{"compound": "cubic ZnSe", "system": "B at the Se position, q = -1, 2 unpaired spins", "method": "GGA-PBEsol", "remark": "its small supercell probably lowers the symmetry; from a small supercell, whose images affect the defect strongly", "B–Zn distance to the 4 nearest Zn neighbors [Å]": 2.09, "B–Zn bond-stretching force constant (4 nearest Zn neighbours) [eV/Å²]": 5.2}